First-principles data

## SnSe grown at 700 °C (anion share 1) with Na at a doping level of 10^16.3 cm⁻³
VASP (PBEsol with hybrid band edges) results
remark: in holes, at the solubility limit
log₁₀ of the upper limit on doping in cm⁻³: 20.44